Within DFT-PBEsol, an isolated sheet of GaSe is found to have an E$_{vac}$ − E$_{CBM}$ of 3.79 eV.
Within PW91, a sheet of Mo4Se7S (+1% biaxial strain in its plane) (remark: doubtful) is found to have an E$_{vac}$ − E$_{CBM}$ of 3.91 eV.